DFT results

Task: estimate the transition-state theory on HSE06-D3(BJ)//r2SCAN+rVV10 result for bis(ethylcyclopentadienyl)ruthenium adsorbed on a full inhibitor layer of aniline (bound by aniline → aniline*; 3.3 per nm²) on F-terminated amorphous HfO₂ (6.7 F nm⁻²) (1.19 nm² slab cell, gas phase at 10 Pa) (remark: not checked against measurements; one patch of a glass that a learned potential made; the slab has a lower form; with estimated vibrations).
Answer: log10 θ_mol,eq (fractional, non-reactive) at 250 °C -6.6

Q: What does transition-state theory on rev-vdW-DF2//r2SCAN+rVV10 give for the reaction O-H* + NiCp2 → O-Ni(C5H5)* + CpH (NiCp2 = bis(cyclopentadienyl)nickel) at a full inhibitor layer of (dimethylamino)trimethylsilane (bound by SiMe3(NMe2) + H* → SiC3H9* + C2H7N; 2.8 per nm²) on amorphous SiO₂ surface with an OH density of 4.1 nm⁻² (1.45 nm² slab cell, gas phase at 10 Pa) (remark: not checked against measurements; one patch of a glass that a learned potential made; the slab has a lower form; with estimated vibrations)?
A: The log10 of the site-normalised net rate (s⁻¹) at 150 °C, parallel reactions not considered is -28.7, the log10 of the site-normalised net rate (s⁻¹) at 250 °C, parallel reactions not considered is -23.2 and the log10 of the site-normalised net rate (s⁻¹) at 350 °C, parallel reactions not considered is -19.5.

Q: What does r2SCAN+rVV10 give for MoO2Cl2 adsorbed on a full inhibitor layer of bis(dimethylamino)dimethylsilane (bound by SiMe2(NMe2)2 → SiC4H12N* + C2H6N*; 1.3 per nm²), less one molecule per cell, on clean distorted cubic-phase TaN(100) (1.54 nm² surface unit cell) (remark: the ideal slab's distortion is peculiar to this cell)?
A: The minimum Mo(molecule)–N(surface) distance is 2.06 angstrom, the minimum O(molecule)–Ta(surface) distance is 1.83 angstrom, the Mo height of the precursor above the pristine layer's top heavy atom is -1.7 angstrom and the adsorbate net charge from Bader analysis is -2.16 e.

Q: What does r2SCAN+rVV10 give for the reaction MoOF4 → MoOF4* (between the inhibitors) at a full inhibitor layer of butanethiol (bound by BuSH → C4H9S* + ½ H2; 6.1 per nm²), less one molecule per cell, on W(110) (clean surface) (1.48 nm² surface unit cell) (remark: not checked against measurements; the reference layer relaxed to a lower form)?
A: The reaction energy to the adsorbed products, relative to the separated reactants is -3.00 eV.

Task: estimate the transition-state theory on optB88-vdW//r2SCAN+rVV10 result for the reaction Ru(PhEt)(Et-chd) → Ru(PhEt)* + Et-chd* (Ru(PhEt)(Et-chd) = (1-ethyl-1,4-cyclohexadiene)(ethylbenzene)ruthenium) at a full inhibitor layer of aniline (bound by aniline → C6H6N* + ½ H2; 5.4 per nm²) on Cu(111) (clean surface) (1.48 nm² slab cell, gas phase at 10 Pa) (remark: not checked against measurements; a surface atom is drawn up, over an unknown barrier; from a constrained structure, not a true saddle; the final products' energy is unknown; with estimated vibrations).
Answer: log10 of the site-normalised net rate (s⁻¹) at 150 °C, parallel reactions not considered -30.6, log10 of the site-normalised net rate (s⁻¹) at 250 °C, parallel reactions not considered -24.6 and log10 of the site-normalised net rate (s⁻¹) at 350 °C, parallel reactions not considered -20.6

Q: What does transition-state theory on r2SCAN+rVV10 give for the reaction Ru(C6H6)(chd) → Ru(C6H6)* + chd (Ru(C6H6)(chd) = (benzene)(1,3-cyclohexadiene)ruthenium) on TiN(111) with θ(O) = 1 at the next N sites and θ(H) = 1/3 on top of the O (0.93 nm² slab cell, gas phase at 10 Pa) (remark: this method missed its lab check on sticking probabilities; a structure isn't fully relaxed; crowded by its periodic images; its electronic state is in doubt; with estimated vibrations)?
A: The log10 of the site-normalised net rate (s⁻¹) at 150 °C, parallel reactions not considered is -21.9, the log10 of the site-normalised net rate (s⁻¹) at 250 °C, parallel reactions not considered is -17.8, the log10 of the site-normalised net rate (s⁻¹) at 350 °C, parallel reactions not considered is -15.0 and the log10 of the site-normalised net rate (s⁻¹) at 450 °C, parallel reactions not considered is -12.9.

Task: estimate the transition-state theory on optB88-vdW//r2SCAN+rVV10 result for the reaction Si(NCO)4 → Si(NCO)3* + NCO* at a full inhibitor layer of (dimethylamino)trimethylsilane (bound by SiMe3(NMe2) → SiC5H14N* + ½ H2; 1.9 per nm²), less one molecule per cell, on Ru(0001) (clean surface) (1.57 nm² slab cell, gas phase at 10 Pa) (remark: not checked against measurements; an unconfirmed saddle; the product can fall back, so it assumes a further step that takes 1 s; with estimated vibrations).
Answer: log10 of the site-normalised net rate (s⁻¹) at 150 °C, parallel reactions not considered -11.4, log10 of the site-normalised net rate (s⁻¹) at 250 °C, parallel reactions not considered -8.9 and log10 of the site-normalised net rate (s⁻¹) at 350 °C, parallel reactions not considered -7.2

Q: What does r2SCAN+rVV10 give for the reaction Ru(EtCp)* + H2 → RuH(EtCp)* + H* (with that H on an atom that held the fragment) on amorphous WO3 with 4.1 OH per nm² (a model of tungsten's native oxide), carrying the product of O-H* + Ru(EtCp)(NC4H4) → O-Ru(EtCp)* + pyrrole (1.46 nm² surface unit cell) (remark: not checked against measurements; includes a rearrangement of the surface; one patch of a glass that a learned potential made; the reference surface relaxed to a lower form)?
A: The activation barrier from the adsorbed state is 1.37 eV.